Calculated properties

With rev-vdW-DF2, we obtain for the gas–solid reaction RuH2(PF3)4(g) + 4 O3(g) → Ru(s) + 4 POF3(g) + H2(g) + 4 O2(g), written per RuH2(PF3)4 molecule (remark: this method missed its lab check, putting depositions too far uphill) a reaction free energy with each gas at 1 bar (200 °C) of -16.75 eV, a reaction free energy with each gas at 1 bar (300 °C) of -17.27 eV and a reaction free energy with each gas at 1 bar (400 °C) of -17.78 eV.
Calculations on the reaction Co(Me-amd)2(g) + SiHCl3(g) → CoSi(s) + 2 CH3NCNCH3(g) + C2H4(g) + 3 HCl(g) (Me-amd: N,N'-dimethylacetamidinate) with rev-vdW-DF2 (remark: this method missed its lab check, putting depositions too far uphill) yield a reaction free energy with each gas at 1 bar (200 °C) of 0.26 eV.